Simulation summary

At the r²SCAN+U level, K₃Sc₃MoO₈ [C2/m] shows a magnetic moment of 0.0 μB/atom.
According to r2SCAN, V6CoAu [Pm-3] has a magnetic moment of 0.1 μB/atom.
According to r2SCAN, Mn₃Ga [Fm3̄m] has a magnetic moment of 0.9 μB/atom. In experiments on Mn3Ga (cubic D0_3, Fm-3m), the saturation moment per atom is 0.133 μB (film, 300 K, on V-buffered MgO, possible atomic disorder).
According to r2SCAN, CuRhTeO₆ [P3̄1c] has a magnetic moment of 0.2 μB/atom.
At the r2SCAN level, Na₂CuHgF₈ [P1̄] shows a magnetic moment of 0.1 μB/atom.
At the r2SCAN level, TiMnRhAl [I4̄m2] shows a magnetic moment of 0.0 μB/atom.
At the r²SCAN+rVV10 level, Ru₂Br₅Cl [Amm2] shows a magnetic moment of 0.0 μB/atom.
At the r2SCAN level, CoIr [Pnma] shows a magnetic moment of 1.0 μB/atom.
At the r²SCAN+rVV10 level, K₃La₃USe₈ [R3̄m] shows a magnetic moment of 0.0 μB/atom.
At the r²SCAN+U level, TlNpSnBr6 [P-31c] shows a magnetic moment of 0.4 μB/atom.
According to r2SCAN, V8Cr2Mn [C2/m] has a magnetic moment of 0.0 μB/atom.
According to r²SCAN+rVV10, RbCrTe₂ [R3m] has a magnetic moment of 0.8 μB/atom.
According to r2SCAN, NaOs(PO₄)₂ [C2/m] has a magnetic moment of 0.0 μB/atom.
At the r²SCAN+rVV10 level, Rb₄Ce₃HfSe₈ [R3̄m] shows a magnetic moment of 0.2 μB/atom.
At the r2SCAN level, Ca3WN3 [Cmcm] shows a magnetic moment of 0.1 μB/atom.
At the r²SCAN+U level, PuNb₂O₈ [C2/m] shows a magnetic moment of 0.2 μB/atom.
At the r²SCAN+U level, AgBiNiF₆ [P3̄1c] shows a magnetic moment of 0.0 μB/atom.
At the r2SCAN level, La₂Mn₃Ge₅ [Ibam] shows a magnetic moment of 0.0 μB/atom.
At the r2SCAN level, CrCoIr₆ [P4/mmm] shows a magnetic moment of 0.2 μB/atom.
At the r2SCAN level, Y₂Co₅Cu₅ [Pmmm] shows a magnetic moment of 0.0 μB/atom.
At the r2SCAN level, VPd₅Au₆ [Cmmm] shows a magnetic moment of 0.0 μB/atom.
According to r2SCAN, Ca₈Fe₃N₈ [C2/m] has a magnetic moment of 0.1 μB/atom.
At the r2SCAN level, VCuZnAl [P4mm] shows a magnetic moment of 0.0 μB/atom.
At the r²SCAN+rVV10 level, NaPbNpCl6 [P-31c] shows a magnetic moment of 0.0 μB/atom.